First-principles data

Crystal & Space group & Case & Theory & Remark & Surface energy per unit area [J m-2] \\
\hline
ScPtAl(001) & Pnma & film thickness 3.8 Å & HSE12s+SOC & doubtful: it includes the strain energy of another functional's geometry & 1.59 \\
Ti5In & Amm2 & (010) surface, 4.4 Å film & MACE-MPA-0 (machine-learned potential) & - & 1.56 \\
TaNi$_{6}$Cu$_{5}$(001) & P2/m & film thickness 18.4 Å & EAM (force field) & - & 1.43 \\
MgPb$_{4}$S$_{4}$Se(100) & C2/m & film thickness 11.8 Å & HSE06 hybrid DFT & - & 0.29 \\
BaFeO$_{6}$I(11$\bar{2}$0) & P312 & film thickness 5.2 Å & r2SCAN meta-GGA & not the ground state & 0.72 \\
MgCd2S2Te & P3m1 & (11-20) surface, 10.6 Å film & r2SCAN+D4+SOC & doubtful: it includes the strain energy of another functional's geometry & 0.41 \\
La$_{2}$PdIn$_{2}$(110) & C2/m & film thickness 11.2 Å & r2SCAN+SOC & doubtful: it includes the strain energy of another functional's geometry & 0.93 \\
NbSn$_{2}$(100) & I4/mmm & film thickness 3.6 Å & PET-MAD-S 1.6 (machine-learned potential) & - & 1.17 \\
YPt$_{5}$Al$_{2}$(100) & I4/mmm & film thickness 4.1 Å & DFT (PBEsol) & - & 1.83 \\
YScIr(10$\bar{1}$0) & P$\bar{6}$2m & film thickness 6.1 Å & r2SCAN meta-GGA & - & 1.29 \\
Fe$_{3}$Co$_{3}$Ni(110) & I4mm & film thickness 5.2 Å & DFT (PBEsol) & - & 2.86 \\
Ta$_{5}$Fe(110) & P4/mmm & film thickness 6.7 Å & HISS & doubtful: it includes the strain energy of another functional's geometry & 2.78 \\
Sn3TeSe3 & P21/m & (001) surface, 11.6 Å film & MACE-MPA-0 (machine-learned potential) & - & 0.13 \\
TaNb$_{6}$Co$_{6}$(10$\bar{1}$1) & R$\bar{3}$m & film thickness 4.2 Å & DFT (PBEsol) & - & 3.08 \\
Zr2CoGa & P21/m & (010) surface, 5.6 Å film & HSE06 hybrid DFT & doubtful: it includes the strain energy of another functional's geometry & 1.93 \\
Ni3CuSn3 & Cm & (010) surface, 10.1 Å film & TM & doubtful: it includes the strain energy of another functional's geometry & 1.44 \\
CsRbTlSb(010) & Imm2 & film thickness 6.2 Å & TM & doubtful: it includes the strain energy of another functional's geometry & 0.19 \\
VMo$_{2}$(001) & C2/m & film thickness 8.7 Å & r2SCAN meta-GGA & - & 2.96 \\
Mg$_{3}$BN$_{3}$(110) & P4/mmm & film thickness 8.7 Å & PET-OMat-S (machine-learned potential) & - & 0.67 \\
NbFe$_{2}$In(110) & Fm$\bar{3}$m & film thickness 8.6 Å & MS-PBEl & doubtful: it includes the strain energy of another functional's geometry & 1.97 \\
MnNi$_{5}$Zn$_{6}$(001) & Immm & film thickness 5.6 Å & r2SCAN meta-GGA & - & 1.77 \\
NbO2 & P21/c & (001) surface, 7.6 Å film & DFT-LDA & doubtful: it includes the strain energy of another functional's geometry & 1.50 \\
MgZnO2 & Pna21 & (100) surface, 14.1 Å film & r2SCAN meta-GGA & - & 1.31 \\
Y$_{3}$Pd$_{2}$Al(101) & P4/mmm & film thickness 9.9 Å & WC & doubtful: it includes the strain energy of another functional's geometry & 1.60 \\
Cs$_{3}$AuGe$_{4}$(100) & Pmmn & film thickness 14.2 Å & HSE06 hybrid DFT & - & 0.25 \\
RbAu$_{2}$PSe$_{4}$(010) & I222 & film thickness 16.0 Å & DFT (PBEsol) & - & 0.11 \\
SrTiF$_{6}$(110) & Fm$\bar{3}$m & film thickness 9.1 Å & HISS & doubtful: it includes the strain energy of another functional's geometry & 0.54 \\
YbHg2 & P6/mmm & (10-11) surface, 10.6 Å film & HSE03 & doubtful: it includes the strain energy of another functional's geometry & 0.56 \\
VCo$_{2}$Ni(0001) & R$\bar{3}$m & film thickness 12.0 Å & DFT (PBEsol) & doubtful & 3.15 \\
TiPt$_{2}$Al(110) & P4/mmm & film thickness 8.0 Å & EAM (force field) & - & 1.69 \\
Pd7In & I4/mmm & (100) surface, 5.9 Å film & DFT (PBEsol) & - & 1.81 \\
Ti$_{5}$Ru$_{4}$Al(110) & P4/mmm & film thickness 8.7 Å & HSEsol & doubtful: it includes the strain energy of another functional's geometry & 2.73 \\